{"formula": "InAl2N3 (1 1 0)", "sg": "No. 36", "case": "top layer InAlN, then N, from the bulk band edges", "xc": "HSE06", "E_vac − E_CBM [eV]": 2.76}
{"formula": "copper(II) tantalate (CuTa2O6)", "sg": "No. 136", "case": "(0 0 1) surface plane, top layer half a layer of CuO2, then TaO2", "xc": "r²SCAN", "surface energy [J m-2]": 1.42}
{"formula": "BiCdS2Br", "sg": "No. 12", "case": "tin incorporated on the bismuth sublattice (SnBi), growth conditions giving the lowest defect formation energy", "xc": "r²SCAN with HSE06 band edges", "remark": "further charges may be stable", "defect formation energy with EF halfway between the VBM and CBM [eV]": 0.53}
{"formula": "SnGe3O8", "sg": "No. 71", "case": "self-trapped hole polaron", "xc": "r²SCAN", "self-trapping energy EST [eV]": 0.21, "level energy relative to the VBM (E − E_VBM) [eV]": 1.23, "structural distortion energy ΔE_dist [eV]": 1.02}
{"formula": "Bi2WO4(TeO3)2", "sg": "C2/c", "case": "O vacancy, site 8f at 0.0 0.1 0.9, in the growth that favours it most", "xc": "r²SCAN+rVV10 with HSE06 band edges", "formation energy at the VBM for charge state +2 [eV]": -2.64, "formation energy at the VBM for charge state +1 [eV]": -0.39, "formation energy at the VBM for charge state 0 [eV]": 1.42, "formation energy at the VBM for charge state -1 [eV]": 6.10, "formation energy at the VBM for charge state -2 [eV]": 9.44}
{"formula": "La2Pd2Bi", "sg": "P4/mbm", "case": "(201) surface, ending in Pd over La", "xc": "r²SCAN+rVV10", "outward relaxation of surface Pd atoms relative to the slab center [Å]": -0.38}
{"formula": "A15 Mo3Al (1 0 0)", "case": "top layer half a layer of Mo, then Mo2Al", "xc": "r²SCAN", "surface energy [J m-2]": 2.96}
{"formula": "Y3Au3Sb4 (2 1 1)", "sg": "No. 220", "case": "top layer Sb, then Y, from the bulk band edges", "xc": "HSE06", "E_vac − E_CBM [eV]": 3.65}
{"formula": "Ti3Te (1 0 1)", "sg": "No. 82", "case": "top layer Te, then Ti and, on the other side, top layer Te, then Ti and Ti", "xc": "r²SCAN", "mean surface excess energy per unit area [J m-2]": 1.20, "mean tensile surface stress averaged over in-plane directions [N/m]": 1.9}
{"formula": "Sr3Sc2O6 (0 0 1)", "sg": "No. 139", "case": "top layer O, then Sr, from the bulk band edges", "xc": "HSE06", "E_vac − E_CBM [eV]": 1.37}
{"formula": "RhSbP", "sg": "P21/c", "case": "C on P's site, in the growth that favours it most", "xc": "r²SCAN with HSE06 band edges", "formation energy at the VBM for charge state 0 [eV]": 3.75, "formation energy at the VBM for charge state -1 [eV]": 3.76}
{"formula": "BaBi2O4", "sg": "No. 12", "case": "tin incorporated on the bismuth sublattice (SnBi), site multiplicity 4, Wyckoff letter i, coordinates 0.43, 0, 0.74", "xc": "DD-RSH-CAM", "trap level Et − Ev (−/+) [eV]": 2.82, "trap depth Ec − Et (−/+) [eV]": 1.72}
{"formula": "Sr3BiN", "sg": "No. 221", "case": "vacant bismuth site (VBi)", "xc": "r²SCAN+rVV10 with HSE06 band edges", "remark": "further charges may be stable", "unpaired-spin count for q = +2": 1, "unpaired-spin count for q = +1": 0.00}
{"formula": "2H-tungsten disulfide", "case": "gallium incorporated on the tungsten sublattice (GaW)", "xc": "HSE06", "remark": "further charges may be stable", "Franck-Condon shift dFC for capture of an electron by a center of charge 0 [eV]": 0.06, "vertical emission energy for radiative electron capture by the 0 state [eV]": 1.03, "spectral width of the emission at room temperature (e⁻ capture, initial q = 0) [eV]": 0.13}
{"formula": "Ca2RhPtZn", "sg": "Imm2", "case": "(011) surface, ending in half a plane of Zn over Rh", "xc": "r²SCAN", "work function φ [eV]": 3.57}
{"formula": "Mg3ZnO4", "sg": "No. 215", "case": "aluminum incorporated on the zinc sublattice (AlZn), growth conditions giving the lowest defect formation energy", "xc": "r²SCAN with HSE06 band edges", "remark": "further charges may be stable", "defect formation energy with EF halfway between the VBM and CBM [eV]": -0.78}
{"formula": "wurtzite MgTe", "sg": "P63mc", "xc": "r²SCAN+rVV10", "convex hull distance ΔE_hull [meV/atom]": 0.0, "cohesive energy of the solid [eV atom⁻¹]": 3.19, "density [g/cm^3]": 3.77, "heat of formation with spin-orbit effects included [eV atom⁻¹]": -1.020, "lab value": "density = 3.85 g/cm³ (wurtzite), formation enthalpy = -209.3 kJ/mol, or -1.085 eV/atom (wurtzite, 298 K); MgTe (phase not stated): cohesive energy = 132 kcal/mol (four-coordinate structure)"}
{"formula": "CuAu-ordered GaAlN2", "sg": "P-4m2", "case": "interstitial H, in the growth that favours it most", "xc": "r²SCAN with HSE06 band edges", "defect formation energy with EF halfway between the VBM and CBM [eV]": 2.00}
{"formula": "Cu2CdSi0.75Ge0.25S4", "sg": "No. 31", "case": "random solid solution", "xc": "r²SCAN", "average volume per atom [Å^3/atom]": 19.3}
{"formula": "HfO2", "sg": "Pca21", "case": "B on O's site, site 4a at 0.13 0.43 0.36", "xc": "HSE06", "remark": "further charges may be stable", "trap level Et − Ev (2+/3+) [eV]": 3.86, "trap depth Ec − Et (2+/3+) [eV]": 2.23, "trap level Et − Ev (+/2+) [eV]": 3.89, "trap depth Ec − Et (+/2+) [eV]": 2.20, "trap level Et − Ev (0/+) [eV]": 4.10, "trap depth Ec − Et (0/+) [eV]": 1.98}
{"formula": "MgBeS2", "sg": "No. 122", "case": "magnesium on the beryllium site (MgBe), growth conditions giving the lowest defect formation energy", "xc": "r²SCAN with HSE06 band edges", "defect formation energy with EF halfway between the VBM and CBM [eV]": 0.27}
{"formula": "GaAl3P4", "sg": "No. 215", "case": "oxygen incorporated on the phosphorus sublattice (OP), growth conditions giving the lowest defect formation energy", "xc": "r²SCAN with HSE06 band edges", "formation energy at the VBM for charge state +1 [eV]": 1.05, "formation energy at the VBM for charge state -1 [eV]": 4.52}
{"formula": "Ca5Se4S (0 0 1)", "sg": "No. 71", "case": "top layer half a layer of CaSe, then CaSe and CaS, from the bulk band edges", "xc": "HSE06", "IP [eV]": 5.27}
{"formula": "LaCu2Si2 (0 0 1)", "sg": "No. 139", "case": "top layer half a layer of La, then Si", "xc": "r²SCAN", "work function φ [eV]": 2.48}
{"formula": "Mg2B24C", "sg": "No. 118", "case": "nitrogen incorporated on the carbon sublattice (NC), growth conditions giving the lowest defect formation energy", "xc": "r²SCAN with HSE06 band edges", "formation energy at the VBM for charge state +1 [eV]": -0.41, "formation energy at the VBM for charge state 0 [eV]": 2.92, "formation energy at the VBM for charge state -1 [eV]": 6.60}
{"formula": "Ca7NbSi4O17F (0 1 0)", "sg": "No. 7", "case": "top layer half a layer of O, then O, 2 O (out of 3 O), half a layer of O and Si", "xc": "r²SCAN", "occupied surface-state energy referenced to the valence band top [eV]": 1.36, "isotropic part of the surface stress tensor (positive for tension) [N/m]": -0.6}
{"formula": "chalcopyrite silver aluminum selenide", "case": "silicon incorporated on the aluminum sublattice (SiAl)", "xc": "r²SCAN with HSE06 band edges", "trap level Et − Ev (−/+) [eV]": 2.10, "trap depth Ec − Et (−/+) [eV]": 0.21}
{"formula": "BaSr3O4 (2 1 0)", "sg": "No. 221", "case": "top layer BaO (out of BaSrO2), then Sr2O2, from the bulk band edges", "xc": "r²SCAN", "IP [eV]": 2.85}
{"formula": "Nb0.5Mn0.5Rh", "sg": "P4/mmm", "case": "random alloy", "xc": "r²SCAN", "mixing enthalpy [meV/atom]": -12.9, "interaction parameter Ω [eV per shared site]": -0.103, "density [g/cm^3]": 9.80, "unit-cell volume increase over the Vegard value [%]": 0.6}
{"formula": "ternary skutterudite Rh2Ge3Se3", "case": "iodine incorporated on the selenium sublattice (ISe), 18f (0.02, 0.19, 0.33), growth conditions giving the lowest defect formation energy", "xc": "r²SCAN with HSE06 band edges", "formation energy at the VBM for charge state +1 [eV]": 1.66, "formation energy at the VBM for charge state 0 [eV]": 2.60}
{"formula": "ZnAl2O4 spinel", "sg": "Fd-3m", "case": "(111) surface, ending in half a plane of Al over Zn, from the bulk band edges", "xc": "HSE06", "E_vac − E_CBM [eV]": -0.57}
{"formula": "La6SiP2Se3 (0 0 1)", "sg": "No. 12", "case": "top layer P, then La, Se, La and P and, on the other side, top layer La, then Se, La and Si", "xc": "r²SCAN+rVV10", "mean surface excess energy per unit area [J m-2]": 1.42, "mean tensile surface stress averaged over in-plane directions [N/m]": 0.0}